Simulation summary

- trigonal PbSrTe2 (space group P-31m): vdW-DF3-opt1 (remark: doubtful: it includes the strain energy of another functional's geometry) SrTe–PbTe mixing energy (P63/mmc endmembers as reference) -0.251 meV atom⁻¹